Task: estimate the r²SCAN result for PbHgZnTe3 (space group I4mm) (P = 4 GPa).
Answer: ΔV/V -7.033 %

Q: What does PET-MAD-S 1.6 (machine-learned potential) give for NaSrRhF6 (space group P312) (+2.4% isotropic strain within the (0001) plane)?
A: The V/N is 15.2 Å^3/atom.

Q: What does revTPSS give for Ba2AgPd3Al4 (space group P-4m2)?
A: The DOS within ~0.2 eV of EF is 0.627 states/eV per atom.

Task: estimate the HSE06 result for Ni8Cd (space group I4/mmm).
Answer: DOS within ~0.2 eV of EF 0.261 states/eV per atom, spin polarization around the Fermi energy -11.91 % and largest on-site spin moment 0.810 μ_B